Computed values

Within DFT (r2SCAN), the 193Ir Mössbauer spectrum of Sc3IrIn3Sn2 (P-62m) is found to have a quadrupole splitting (Ir) of 0.70 mm/s, a field gradient Vzz (Ir) of 4.52 ×10²¹ V/m² and a field gradient's asymmetry (Ir) of 0.00. Pt2La3Ge3 (Cmcm) was studied in DFT (r2SCAN), where its field gradient Vzz (Pt) equals 44.1 ×10²¹ V/m² and its field gradient's asymmetry (Pt) equals 0.00. Within hybrid DFT (HSE06), K3Li2TlF9 (P-3m1) is found to have a sizes of the largest moments within atomic spheres (F) of 0.34 μB. IrRuNiBa3O9 (P-3m1) was studied in r²SCAN+U, where its computed band gap with spin-orbit coupling equals 0.10 eV.